| crystal | system | method | Hirshfeld charge q_Cu in reactant 1 [e] | length of the reacting Cl–H bond in the second reactant [Å] | MBO of the reacting Cl–H bond in reactant 2 | Hirshfeld charge of the chlorine atom in the second reactant [e] |
|---|---|---|---|---|---|---|
| vapor-phase oxidative insertion of the acetylacetonate complex Cu(acac) into HCl yielding CuH(acac)Cl | acac: acetylacetonate | ωB97X-D3(BJ) | 0.41 | 1.28 | 0.99 | -0.13 |